DFT results

Within HSE, a 2D slab of MoZrTiS₆ (remark: doubtful: this k-mesh is coarse for a metal) is found to have a workfunction of 6.4 eV.